Computed values

tetragonal PbTiO3 [P4mm], Co on Pb's site | HSE06 | nearest-neighbour distance d_NN of Co (neighbour: O), charge +1: 1.82 Å | off-center displacement of Co (charge state +1): 1.28 Å | nearest-neighbour distance d_NN of Co (neighbour: O), charge 0: 2.00 Å | off-center displacement of Co (charge state 0): 0.91 Å | nearest-neighbour distance d_NN of Co (neighbour: O), charge -1: 1.98 Å | off-center displacement of Co (charge state -1): 1.42 Å
α-SnO, cobalt dopant on a tin site | HSE06 | nearest-neighbour distance d_NN of Co (neighbour: O), charge 0: 2.00 Å | off-center displacement of Co (charge state 0): 0.55 Å
bixbyite In2O3 [#206], cobalt interstitial | HSE06 | nearest-neighbour distance d_NN of Co (neighbour: O), charge +3: 1.95 Å | nearest-neighbour distance d_NN of Co (neighbour: O), charge +2: 2.12 Å